First-principles data

[RPBE//rev-vdW-DF2] NO(ads) → N(ads) + O(ads) on Ir(111) with 9.7 O atoms per nm² preadsorbed, slab cell with a surface area of 1.03 nm² (remark: the barrier may be too high, as the path starts above the reactants' lowest state; the layer rearranges into a higher form than its reference, and a lower one may exist; the search may have missed a lower arrangement of the layer): transition-state destabilisation relative to the clean surface, both energies referenced to the gas (positive = less stable) = 1.87 eV
[r2SCAN+rVV10//rev-vdW-DF2] reaction Rh(C2H4)2(Cp)* → Rh(cyclo[CCHCHCHCH])(C2H4)2* + H* on Rh(111) precovered with 10.2 O per nm², slab cell with a surface area of 1.57 nm² (remark: the same calculation in rev-vdW-DF2 missed its lab check on clean surfaces' barriers; the slab's lower magnetic state isn't used; it binds differently on the clean surface): transition-state destabilisation relative to the clean surface, both energies referenced to the gas (positive = less stable) = 0.19 eV
[RPBE//rev-vdW-DF2] reaction Al(CH3)3* → Al(CH3)2* + CH3* on Al/Ni-terminated NiAl(110) precovered with 1.2 acac per nm², 1.64 nm² cell, acac: acetylacetonate (remark: the clean surface's cell may differ in width): transition-state destabilisation relative to the clean surface, both energies referenced to the gas (positive = less stable) = 0.06 eV
[optB88-vdW//rev-vdW-DF2] the reaction Ru(C6H6)(chd)* → Ru(chd)* + C6H6* on Ru(0001) precovered with 5.0 O per nm², 1.59 nm² cell, chd: 1,3-cyclohexadiene (remark: the same calculation in rev-vdW-DF2 missed its lab check on clean surfaces' barriers; the clean surface's value is doubtful; DFT didn't follow the whole path; the saddle is mainly another motion than the bond's breaking): transition-state destabilisation relative to the clean surface, both energies referenced to the gas (positive = less stable) = 0.21 eV
[rev-vdW-DF2] the reaction MoO2Cl2* + H* → MoO2Cl* + HCl* on Mo(110) precovered with 5.3 H per nm², 1.12 nm² cell (remark: this method missed its lab check on clean surfaces' barriers; only an estimate, as no saddle converged; the clean surface's value is doubtful): transition-state destabilisation relative to the clean surface, both energies referenced to the gas (positive = less stable) = 0.40 eV
[optB88-vdW//rev-vdW-DF2] MoSi2(112) surface reaction SiH2I2* → SiHI2* + H* (tetragonal structure, Si-terminated slab, 16.9 at./nm² of preadsorbed Si), slab cell with a surface area of 1.24 nm² (remark: the same calculation in rev-vdW-DF2 missed its lab check on clean surfaces' barriers; the layer has a lower arrangement that the search missed; the surface itself rearranges; counts from the reactant's rearranged layer; a lower path, on which other bonds change too, may exist; the clean surface was searched harder than the layer): transition-state destabilisation relative to the clean surface, both energies referenced to the gas (positive = less stable) = -0.05 eV
[RPBE//rev-vdW-DF2] reaction CO* → C* + O* on Al-terminated θ-CuAl2(001) precovered with 10.9 O per nm², slab cell with a surface area of 1.46 nm² (remark: the layer has a lower arrangement that the search missed; the saddle has no imaginary mode on a rigid slab; the surface itself rearranges; the layer rearranges into a higher form than its reference, and a lower one may exist; may include a further rebuilding of the surface; the saddle is mainly another motion than the bond's breaking): transition-state destabilisation relative to the clean surface, both energies referenced to the gas (positive = less stable) = 0.17 eV
[RPBE//rev-vdW-DF2] Si2Cl6* dissociation into SiCl2SiCl3* and Cl* on Si-terminated CoSi2(111) with 2.7 preadsorbed Co atoms per nm², slab cell with a surface area of 1.12 nm² (remark: DFT didn't follow the whole path; the saddle is mainly another motion than the bond's breaking; it binds differently on the clean surface): transition-state destabilisation relative to the clean surface, both energies referenced to the gas (positive = less stable) = -1.21 eV
[RPBE//rev-vdW-DF2] the reaction Ti(N(CH3)2)4* → Ti(N(CH3)2)3* + N(CH3)2* on Si-terminated C54-TiSi2(111) precovered with 8.8 Cl per nm², 1.82 nm² cell (remark: the surface itself rearranges; the layer rearranges into a higher form than its reference, and a lower one may exist; may include a further rebuilding of the surface; the clean surface was searched harder than the layer; only an estimate, as no saddle converged; it binds differently on the clean surface): transition-state destabilisation relative to the clean surface, both energies referenced to the gas (positive = less stable) = 1.83 eV